DFT results

At the LC-ωPBE-D3(BJ)/SMD//B3LYP-D4 level, OH⁻-induced rupture of the Ge–Ge bond in the model germanium cluster Ge(GeH₃)₃-GeH₃ in water with N(CH₃)₄⁺ present (reactants plus 3 explicit H2O, preformed etchant complex conc. 1 M, direct non-adduct route) (remark: this method missed its lab check; no saddle was found, so a constrained structure stands in for it) shows a Gibbs free energy change from the isolated reactants to the first transition state, where the germanium–oxygen bond forms and the germanium–germanium bond breaks, at 25 °C of 111.5 kJ/mol.
According to HSE06 on r2SCAN+rVV10 geometries, polar orthorhombic (Pca21) Hf₀.₅Zr₀.₅O₂ with Tm on 12.5% of the cation sites and compensating vacancies on 3.12% of the O sites (zero pressure, single Hf₁₄Zr₁₄Tm₄O₆₂ SQS realization, uniform (no nucleation or domain walls) switching through the tetragonal phase) (remark: not checked against measurements; the reversed state isn't stable) has an energy barrier to the tetragonal phase of 21.6 meV per formula unit.
At the r2SCAN on HSE06 geometries level, the Sb_Ga defect in zinc-blende GaP (charge -1, spin 1/2, about C3v symmetry, nucleus: P with 3 Ga at 2.32 to 2.35 Å and 1 Sb at 2.59 Å, 2.59 Å from the atom with the most spin, mean of 3 alike) shows a ∫(ρ↑ − ρ↓) dV over the atom's Voronoi cell of 0.057 electrons.
At the r2SCAN on HSE06 geometries level, Y on Ge's site in rutile GeO2 [P42/mnm] (charge 0, spin 1/2, about Cs symmetry) shows a net spin magnetization summed over all Ge sites of -0.04 electrons, a net spin magnetization summed over all O sites of 1.04 electrons and a net spin magnetization summed over all Y sites of -0.01 electrons.
According to ωB97M-V/SMD//B3LYP-D4, the first transition state in the aqueous cleavage of the Si-N bond of Si(OH)3-NHSi(OH)3 (a cluster model of silicon nitride) by F⁻ with NH4⁺ (3 further explicit waters, etchant at 1 mol/L, its parts already together, associative path; at this point: Si-F forms) has a Wiberg index of the scissile Si–N bond to the leaving group of 0.76, an IAO partial charge of the central Si of 1.87 e, a partial charge on the leaving nitrogen from intrinsic atomic orbital analysis of -1.22 e and a Si-F WBO (bond being formed) of 0.21.
At the DD-r2SCAN level, the N_O defect in hafnium oxide (HfO₂) [Pca2₁, no. 29] (O site, CN = 3 (Hf), d_avg = 2.10 Å, M = 0 μB (q = +3), 1 μB (q = +2)) (remark: it has rearranged away from the named sites) shows a (+3/+2) charge transition level above the VBM of 1.78 eV and a (+3/+2) charge transition level below the CBM of 5.09 eV.
According to r²SCAN, an O atom (bonded to 1 In, 1 Ga and 1 Zn; 2.65 Å from the defect) at an O vacancy holding one H (charge -1; as H on metal; the missing O was bonded to 1 In, 1 Ga and 1 Zn; nearest metals Ga at 1.8 Å, Zn at 1.9 Å, Zn at 2.5 Å, In at 2.7 Å and Ga at 3.6 Å) in amorphous In-Ga-Zn oxide (In:Ga:Zn = 2:1:2) (remark: not checked against measurements; a learned potential made the glass; it may ionize in a larger cell; metals trap two of the electrons, and in HSE06 such forms are almost never as stable as charge +1; without the cell's charged background, about 0.2 eV higher per unit of positive charge; with the core hole its sign may differ) has an O 1s BE shift (initial state only) vs. mean O BE of the defect-free film of -0.01 eV and an initial-state ΔBE(O 1s) vs. the same atom without the defect of -0.09 eV.
According to RPBE//rev-vdW-DF2, *MoOCl₃ → *MoOCl₂ + *Cl on Mo(110) predosed with oxygen to 10.7 atoms nm⁻² (slab cell with a surface area of 1.12 nm²) (remark: the layer has a lower arrangement that the search missed; the layer rearranges into a higher form than its reference, and a lower one may exist) has an apparent activation energy relative to the gas-phase reactant of -0.60 eV and a change in transition-state energy from the clean surface, with both energies relative to the gas of 2.40 eV.